DFT results

GGA-PBEsol predicts that α-GeTe in R3m (+2.4% uniaxial strain along [0001], other dimensions held) has a mean NN distance of 2.827 Å, a shortest Ge–neighbor distance in the first coordination shell of 2.827 Å and a d_max from Ge to its first coordination shell of 3.185 Å.

TPSS predicts that orthorhombic WTiO5 in Pmc2_1 has an electron effective mass m* of 1.01 m_e.

GGA-PBE predicts that orthorhombic SnHfS4 in Imma has a min. optical phonon freq. at Γ (imag. as negative) of 28.17 1/cm.

GGA-PBE gives Cr3Ni20B6 in Fm-3m a lattice parameter a of 10.46 Å.

GGA-PBEsol gives a 2D sheet of VHfS4 (fixed HfVSe4 cell) an electronic density of states near the Fermi level (within about 0.2 eV) of 0.569 states/eV per atom, a spin polarization near E_F of 97.89 % and a maximum atom-resolved spin moment of 1.007 Bohr magnetons.

GGA-PBE gives orthorhombic PdRuGe2 in Pmn2_1 (-0.75% (100) biaxial strain) a strain energy E_s of 1.566 meV atom⁻¹ and an avg. in-plane stress (+ = tension) of -2.114 GPa.

GGA-PBE predicts that PbSb2O6-type CaSb2O6 in P-31m has a calculated minimum direct band gap of 2.301 eV.

GGA-PBEsol gives HfZrO4 in Cmmm a crystallographic density D_x of 7.335 g cm⁻³, a mean NN distance of 2.089 Å, a lattice parameter a of 6.837 Å, a b-axis lattice constant of 6.854 Å, a lattice parameter c of 3.224 Å and a closest interatomic contact involving zirconium of 2.091 Å.